Computed values

YBr3 (R-3), isolated sheet, thickness of 4 layers; LDA; electron affinity (EA) 3.78 eV
Sc4N2Te3 (Pnma), Bi dopant on a Te site (4-fold site), 1 out of 12; MS-PBEl; calculated largest energy gap near the Fermi level 0.723 eV; calculated electronic gap between occupied and empty levels 0.000 eV
CdZn2S3 (P31m), (10-10) facet, t_film = 17.5 Å; HSE06; calculated E_gap 3.02 eV
NbMo5PtAg (Pmm2), neutral missing Mo atom (site 3 of 3), 32-site supercell; PBEsol; density of states within about 0.4 eV of the Fermi energy 0.958 states/eV per atom
ZnSeF (C2), (100) surface, 13.6 Å film; r²SCAN+D3(BJ)-ATM; VBM depth below vacuum 5.88 eV
Nb2In5 (P4/mbm), (100) facet, t_film = 5.0 Å; PBEsol; surface formation energy 1.26 J m-2
TiTa (P4/nmm), (001) facet, t_film = 6.4 Å; PBEsol; density of states within about 0.2 eV of the Fermi energy 1.140 states/eV per atom
HoPO4 (I41/amd), (110) surface, 7.3 Å film; PBEsol; mean NN distance 1.670 Å; geometric slab thickness excluding atomic radii 6.666 Å; smallest interatomic separation 1.538 Å